Calculations on hexagonal Bi2Ge3O9 [P6_3/m] with r²SCAN yield a highest longitudinal-optic (LO) polar mode frequency of 909 1/cm. Calculations on triclinic CuMg2O6Te [P1] with r2SCAN and HSE06 yield a highest longitudinal-optic (LO) polar mode frequency of 775 1/cm. With r2SCAN and r2SCAN+rVV10, we obtain for rhombohedral Al2MgS2Se2 [R-3m] a highest longitudinal-optic (LO) polar mode frequency of 581 1/cm. With r²SCAN, we obtain for α-La2O9W2 a highest longitudinal-optic (LO) polar mode frequency of 921 1/cm. Calculations on rhombohedral Cl8Mn3Na2 [R-3m] with r2SCAN+U and HSE06 yield a highest longitudinal-optic (LO) polar mode frequency of 285 1/cm. With r2SCAN+U and HSE06, we obtain for Na2CoGeO4 [Pc] a highest longitudinal-optic (LO) polar mode frequency of 796 1/cm. With r2SCAN and r2SCAN+rVV10, we obtain for monoclinic BaF10Te2 [C2/c] a highest longitudinal-optic (LO) polar mode frequency of 628 1/cm. With r²SCAN, we obtain for monoclinic AlBBaO4 [Cm] a highest longitudinal-optic (LO) polar mode frequency of 1058 1/cm.